DFT results

crystal & functional & computed minimum direct band gap [eV] \\
\hline
alpha-aluminum orthoarsenate & PBE0@PBE & 6.846 \\